r²SCAN gives TiSrBaTe2Se2 (P2_1, no. 4) (remark: doubtful: the cell and its end members may not have kept one structure) an energy of mixing from BaSrTiSe4 and BaSrTiTe4 in the P21/m structure of 6.507 meV/atom. PBEsol predicts that Ti2Sr2Ba2Te7Se (P1, no. 1) (remark: doubtful: the cell and its end members may not have kept one structure) has an energy of mixing from BaSrTiSe4 and BaSrTiTe4 in the P21/m structure of -2.409 meV/atom. r²SCAN gives Ba2Sr2Ti2Te3Se5 (P1) (remark: doubtful: the cell and its end members may not have kept one structure) an energy of mixing from BaSrTiSe4 and BaSrTiTe4 in the P21/m structure of 15.01 meV/atom.